{"formula": "Ba2Pd6GaP", "sg": "R-3m", "xc": "r2SCAN meta-GGA", "d_NN(Pd–P) [angstrom]": 2.36, "d_NN(Pd–Ga) [angstrom]": 2.52, "d_NN(Ba–Pd) [angstrom]": 3.34}
{"formula": "SrCu2Al", "sg": "R3m", "xc": "r2SCAN meta-GGA", "reflectance (λ = 450 nm) [%]": 48, "reflectance (λ = 550 nm) [%]": 61, "reflectance (λ = 633 nm) [%]": 61, "reflectance (λ = 650 nm) [%]": 63}
{"formula": "B4Eu2Rh5", "sg": "Fmmm", "xc": "r2SCAN meta-GGA", "free-carrier plasma energy without interband screening [eV]": 2.53, "minimum Drude plasma frequency over polarization directions [eV]": 2.36, "lowest bulk plasmon energy [eV]": 13.24, "plasmonic quality factor −ε_1/ε_2 at 633 nm": 0.00, "solar absorptance at zero transmittance [%]": 47, "T_lum (film thickness 10 nm) [%]": 25}
{"formula": "La3MnAl3Si2", "sg": "P-62m", "xc": "r2SCAN meta-GGA", "Al 3p orbital occupancy per atom": 2.1, "band center ε_3p − E_F of occupied Al states [eV]": -2.81, "Si 3p orbital occupancy per atom": 2.9, "band center ε_3p − E_F of occupied Si states [eV]": -2.29}